Computed values

[RPBE//rev-vdW-DF2] reaction Rh(acac)(cod)* → Rh(cod)* + acac* on Rh(111) precovered with 5.7 NH per nm², 1.57 nm² cell, acac: acetylacetonate, cod: 1,5-cyclooctadiene: apparent activation energy relative to the gas-phase reactant = 3.27 eV